Within DFT (LDA), Mo3S4 (space group R-3) (remark: doubtful: it includes the strain energy of another functional's geometry) is found to have an E_f of -0.87 eV per atom.

TiCo2RuSi5 (space group P3m1) was studied in PET-OMat-S (machine-learned potential) (remark: doubtful: it relaxed to a cell whose proportions differ from the given one's by over 8%), where its E_f equals -0.43 eV per atom.